Calculated properties

Q: What does HSE06 on r²SCAN geometries give for V_Si at the Lomer dislocation core in cubic Si [Fd-3m] (Burgers vector 1/2⟨110⟩, line along ⟨110⟩, glide plane (001), core structure: 5/7 ring, one defect per 15.4 Å of line) (remark: the same calculation in r2SCAN missed its lab check; the crystal between the cell's cores is strongly sheared)?
A: The dislocation binding energy of the defect with charge 0, positive if attractive is 2.23 eV.